DFT results

one Rh adatom on unsupported graphene with a four-atom hole (a C and its three first neighbours) whose 6 dangling bonds are each passivated by one H; HSE06+rVV10 on r2SCAN+rVV10 geometries (remark: not checked against measurements; leaving the opening costs more); barrier to pass through the sheet from where it lands: 0.40 eV
single Hf atom on freestanding 1H-phase MoSe$_{2}$ monolayer with two Se vacancies on opposite faces at nearest sites; rev-vdW-DF2 on r2SCAN+rVV10 geometries (remark: not checked against measurements; leaving the opening costs more); barrier to pass through the sheet from where it lands: 2.21 eV
Na/1H-WSe$_{2}$ monolayer with one upper-face Se monovacancy (one Na atom, no substrate); r2SCAN+rVV10 (remark: not checked against measurements); barrier to pass through the sheet from where it lands (from above): 6.28 eV; barrier to pass through the sheet from where it lands (from below): 5.71 eV
single Li adatom on a free-standing pristine 1T-SnS$_{2}$ monolayer; RPBE on r2SCAN+rVV10 geometries (remark: not checked against measurements); barrier to pass through the sheet from where it lands: 2.60 eV
one Sb atom on free-standing monolayer 1T-HfSe2 with two Se vacancies, one in each face and as close as they can be; RPBE on r2SCAN+rVV10 geometries (remark: not checked against measurements; may not be converged; the empty opening is metastable; leaving the opening costs more); barrier to pass through the sheet from where it lands: 1.48 eV
one Ti atom on free-standing graphene with a single C vacancy, at 4% biaxial tension; RPBE on r2SCAN+rVV10 geometries (remark: not checked against measurements; the saddle is unconfirmed; leaving the opening costs more); barrier to pass through the sheet from where it lands: 2.95 eV
lone Ru atom on free-standing trigonal-prismatic (1H) monolayer MoS$_{2}$ with two O replacing the stacked S pair of one column; r2SCAN+rVV10 (remark: not checked against measurements; assumes that the spin changes freely); barrier to pass through the sheet from where it lands: 2.67 eV
one tungsten atom on free-standing monolayer 1H-MoTe$_{2}$ with oxygen in place of one tellurium of the upper face; HSE06+rVV10 on r2SCAN+rVV10 geometries (remark: not checked against measurements; the top is a crossing of two electronic states; assumes that the spin changes freely); barrier to pass through the sheet from where it lands (from above): 5.53 eV; barrier to pass through the sheet from where it lands (from below): 0.81 eV
one titanium atom on an unsupported 1T-phase PtSe$_{2}$ monolayer with one selenium vacancy on the upper side; rev-vdW-DF2 on r2SCAN+rVV10 geometries (remark: not checked against measurements); barrier to pass through the sheet from where it lands (from above): 2.76 eV; barrier to pass through the sheet from where it lands (from below): 0.17 eV
one magnesium atom on an unsupported 1T-phase HfSe$_{2}$ monolayer with one selenium vacancy on the upper side; RPBE on r2SCAN+rVV10 geometries (remark: not checked against measurements; may not be converged); barrier to pass through the sheet from where it lands (from above): 2.40 eV; barrier to pass through the sheet from where it lands (from below): 1.59 eV
lone magnesium adatom on suspended monolayer graphene with a single C vacancy whose 3 bordering atoms are all nitrogen substitutionals; r2SCAN+rVV10 (remark: not checked against measurements; leaving the opening costs more); barrier to pass through the sheet from where it lands: 2.06 eV
one Pt atom on free-standing monolayer 1H-MoSe2 with one Se vacancy in the upper face; HSE06+rVV10 on r2SCAN+rVV10 geometries (remark: not checked against measurements); barrier to pass through the sheet from where it lands (from above): 4.24 eV; barrier to pass through the sheet from where it lands (from below): 1.19 eV
single Ti atom on unsupported pristine trigonal-prismatic (1H) monolayer MoS$_{2}$ at 6% equibiaxial tensile strain; r2SCAN+rVV10 (remark: not checked against measurements; may not be converged; a trap on the path costs more to leave; the highest hop lies on one face, not in the crossing); barrier to pass through the sheet from where it lands: 0.56 eV
one Nb atom on free-standing pristine monolayer 1H-TaS2; r2SCAN+rVV10 on rev-vdW-DF2 geometries (remark: not checked against measurements; noisy, as this method makes the sheet falsely magnetic); barrier to pass through the sheet from where it lands: 3.23 eV
single Mg atom on free-standing pristine h-BN monolayer; RPBE on r2SCAN+rVV10 geometries (remark: not checked against measurements); barrier to pass through the sheet from where it lands: 6.69 eV
single In atom on free-standing monolayer 1H-MoS$_{2}$ with a single Mo vacancy; r2SCAN+rVV10 (remark: not checked against measurements; a trap on the path costs more to leave; leaving the opening costs more); barrier to pass through the sheet from where it lands: 0.01 eV